Calculations on IrNi3(1 1 0) in P4/mmm (film 9.2 angstroms in thickness) with r2SCAN+rVV10 (remark: doubtful: it includes the strain energy of another functional's geometry) yield a surface energy σ of 2.91 J/m2.
Calculations on V3Cr5 in Im-3m with r2SCAN yield a V/N of 11.9 Å3/atom.
Calculations on nickel monogermanide (NiGe) in P4/nmm with r2SCAN+rVV10 yield a formation energy from the elements of -0.17 eV/atom.
With PBEsol, we obtain for Fe12PdPt3 in Im-3m an alloy formation enthalpy from the Pm-3m parent compounds Fe3Pt and Fe3Pd of -0.341 meV atom⁻¹, an isotropic shear modulus μ (Hill approximation) of 51.52 GPa, a polycrystalline Young's modulus (Hill) of 141.6 GPa, a maximum zone-centre phonon frequency ω_max of the modelled cell of 290.2 cm-1 and a Poisson's ratio (Hill) of 0.374.
With HSEsol, we obtain for Pt_Zn^{0} in PtPd9Zn2 in P4/mmm (simulation box of 48 atoms) an average DOS within approximately ±0.4 eV of the Fermi level of 0.822 states/eV per atom.
Calculations on Y_Np in NpIn3 in Pm-3m (1-in-8 replacement) with PBEsol (remark: doubtful: the moment doesn't fit the electron count, so bands are partly filled on this k-mesh) yield a total spin moment per cell of 4.973 Bohr magnetons and a maximum local spin moment of 3.989 Bohr magnetons.
Calculations on the (110) surface of Co3Cu in P4/mmm (3.5 Å film) with r2SCAN (remark: doubtful: it includes the strain energy of another functional's geometry) yield a surface energy σ of 2.24 J/m2.
With BEEF-vdW, we obtain for Sn_Sb (site 3 of 3) in Sr2Pd3CuSb4 in P-4m2 (1-in-16 replacement) (remark: doubtful: it includes the strain energy of another functional's geometry) a substitution energy of 0.36 eV.
Calculations on ordered Hg0.5Zn0.5S(0 1 0) in Pmc2_1 (film 20.7 angstroms in thickness) with PBEsol+U yield an E_vac − E_VBM of 5.72 eV.
Calculations on a neutral Pt vacancy (next to 6 S) in Hf3Pt2S3Se7 in P3m1 (45-atom cell, from the pure elements) with HSE06+D3(BJ) (remark: doubtful: it includes the strain energy of another functional's geometry) yield a formation energy of 5.99 eV.
Calculations on CsCuS(1 0 0) in Cmcm (film 5.3 angstroms in thickness) with HSE06 yield an EA of 0.63 eV.
Calculations on Zn_As in Ni5As in C2/m (1-in-6 replacement) with N12 (remark: doubtful: it includes the strain energy of another functional's geometry) yield a substitution energy of 1.46 eV.